First-principles data

compound; space group; system; method; remark; result
LiSbO3; Pnna; electrons; HSE06+SOC; -; "thermopower at 900 K for a doping level of 1e+18 cm⁻³ -530 μV K⁻¹; thermopower at 900 K for a doping level of 1e+19 cm⁻³ -333 μV K⁻¹; thermopower at 900 K for a doping level of 1e+20 cm⁻³ -153 μV K⁻¹"
AgSO3F; P21; -; DFT (r2SCAN); signs depend on the cell's orientation; "e34 coefficient -0.13 C/m2; e36 coefficient 0.01 C/m2"
Na2Cu4S3; C2/m; p-type carriers; HSE06+SOC; -; "(S²σ/τ)_max at T = 300 K 8.3 ×10¹⁰ W/(m K² s); (S²σ/τ)_max at T = 600 K 20 ×10¹⁰ W/(m K² s); (S²σ/τ)_max at T = 900 K 29 ×10¹⁰ W/(m K² s)"
tricopper silicide; Cmmm; -; DFT (r2SCAN); -; maximum phonon energy 39 meV